DFT results

Q: What does DFT-r2SCAN give for a Zn atom (bonded to 5 O; 3.85 Å from the defect) at interstitial H (charge +1; as a hydroxyl; nearest metals In at 2.6 Å, In at 2.7 Å, Zn at 2.8 Å, Zn at 3.0 Å and In at 3.1 Å) in low-density a-InGaZnO4 (ρ = 5.53 g/cm³) (remark: not checked against measurements; a learned potential made the glass; without the cell's charged background, about 0.2 eV higher per unit of positive charge; with the core hole its sign may differ)?
A: The initial-state chemical shift of the Zn 1s binding energy from its mean in the defect-free film is -0.24 eV and the initial-state chemical shift of the Zn 1s XPS binding energy from the same atom's defect-free value is 0.00 eV.